Simulation summary

At the HSE06 on r2SCAN+rVV10 geometries level, the tetragonal (P42/nmc) phase of ZrO2 doped with Y on 6.25% of cation sites, with 1.56% of the O sites vacant for charge compensation (clamped to the polar phase's (111) plane at +2% biaxial strain, in its own lowest orientation, one quasi-random Zr30Y2O63 cell) (remark: not checked against measurements; the tetragonal cell is distorted, and is tetragonal only on average) shows a calculated band gap (counting any defect levels) of 5.60 eV.
According to r²SCAN, C diffusing interstitially in Ni2Si in Pnma (at the highest saddle for diffusion in three dimensions, C next to 3 Ni and 1 Si) has a shortest carbon-nickel distance of 1.77 Å, a shortest carbon-silicon distance of 1.78 Å, a C offset from the nearest ideal Ni position of 1.32 Å and a C hop length of 2.02 Å.
At the r2SCAN+rVV10 level, rock-salt AlN doped with 50 at.% Lu (cation basis) (stress-free, one quasi-random Al24Lu24N48 cell) shows a cell volume normalised by the number of cation sites of 22.18 Å3.
At the BEEF-vdW on rev-vdW-DF2 geometries level, an ordered monolayer of the carboxylic acid C5H10O2 (R-COOH → RCOO* + ½ H2, R = butyl) on unmodified tantalum (110) (5.21 molecules per nm², 2 per cell) (remark: this kind of calculation missed its lab check; such changes were mostly too negative; a carboxylate has bent over, and binds through its carbon too) shows a change in work function after coating (Δφ) of -2.14 eV.
At the ωB97M-V//PBE0-D3(BJ) level, the gas-phase reaction LaCl2(OtBu) → LaCl2 + OtBu (remark: not checked against measurements) shows an enthalpy of bond dissociation at 298 K of 504.5 kJ mol⁻¹, a free energy change ΔG for the reaction at 298 K, 1 bar of 456 kJ mol⁻¹, a free energy change ΔG for the reaction at 500 K, 1 bar of 419 kJ mol⁻¹ and a free energy change ΔG for the reaction at 700 K, 1 bar of 382 kJ mol⁻¹.
According to DD-r2SCAN, a Si self-interstitial in α-quartz SiO2 in P3221 (in its lowest form at each charge) (remark: a doubtful state; depends on the cell's size; not checked against measurements) has a relaxation volume in charge state +4 with the Fermi level at the valence band maximum of 2.2 Å3, a relaxation volume for q = +4, EF at the CBM of 84.9 Å3, a dE_f/dε_∥ ((001) biaxial strain, tension positive, charge state +4, EF = E_VBM) of -7 meV/%, a minimum ∂E_form/∂ε over orientations, uniaxial tension along [100] with lateral relaxation, charge state +4, Fermi level at Ev of -25 meV/% and an upper limit over orientations of the formation energy vs. tensile strain slope, uniaxial stress along [100], charge +4, Fermi energy at the valence band edge of 36 meV/%.
At the RPBE at r2SCAN's lattice level, interstitial F adjacent to interstitial F in Si (charge 0, C2h symmetry) (remark: further local modes may be missing) shows a F–Si bond length (2nd shortest at the defect, 64-site supercell, single k-point) of 1.789 Å and a length of the shortest F–Si bond at the defect center in a supercell of 64 lattice sites with single-k-point sampling of 1.789 Å.
According to r²SCAN, ZrNiGa in P-62m (remark: not checked against measurements; the lattice has imaginary phonons at 295 K in one or more functionals) has a Ga-s fraction of the projected DOS at the Fermi energy of 1 % and a Ga p-state weight in the summed PDOS at EF of 14 %.